Calculated properties

At the PET-MAD-S 1.6 (machine-learned potential) level, K₂AlF₆ (No. 164) shows a B0 of 36 GPa. According to PET-MAD-S 1.6+D3(BJ) (machine-learned potential), ZrSn₂S₄Se₂ (No. 12) has a B0 of 35 GPa.